## C2SiZr [P63mc, No. 186]
DFT (PBEsol) results
hole mass (harmonic mean over directions): 0.737 m_e

## FH6PSi, freestanding sheet
PBE+D2 results
hole mass (harmonic mean over directions): 4.640 m_e

## Al4MgO8Zn [F-43m, No. 216]
DFT (PBEsol) results
volume: 9.6 Å³/atom

## AuI [P42/ncm, No. 138]
DFT-LDA results
shear modulus (Hill average): 9.82 GPa
Young's modulus (Hill average): 25.92 GPa
elastic constant C11: 39.88 GPa
elastic constant C12: 19.14 GPa
elastic constant C13: 15.88 GPa